Calculated properties

ZrAgCd2 in P4/mmm
functional: MACE-MPA-0 (machine-learned potential)
lowest zone-center optical phonon frequency (negative if imaginary): 68.07 cm-1

Ag2CuAl in Pmmm, #47
functional: HSE
E_f: -0.02 eV atom⁻¹

TiTe2 in P63mc, +1.5% biaxial strain in the (0001) plane
functional: r²SCAN+D3(BJ)
density of states N(E) averaged over approximately E_F ± 0.2 eV: 0.443 states/eV per atom
energy relative to the unstrained structure: 3.034 meV per atom
average in-plane stress (tensile positive): 1.151 GPa

MgCdGe2P3As in P1, #1, +1.5% uniaxial strain along [010]
functional: B1WC
calculated energy band gap: 1.84 eV

Nb2O2IBr3 in P1, #1
functional: GGA-PBEsol
remark: doubtful: it includes the strain energy of another functional's geometry
mixing enthalpy with respect to C2 NbOBr2 and C2 NbOI2: 0.310 meV per atom

Cd4Hg2S3Te3 in Cm
functional: HSE
calculated energy band gap: 0.63 eV

Al5As4Sb in I-4m2, #119
functional: rSCAN
CBM effective mass: 0.35 m_e

C3Si2 in I41/amd
functional: mTASK
density of states N(E) averaged over approximately E_F ± 0.2 eV: 0.112 states/eV per atom